InKO8W2 (space group P-3m1, No. 164) was studied in DFT (PBEsol), where its B0 equals 32 GPa.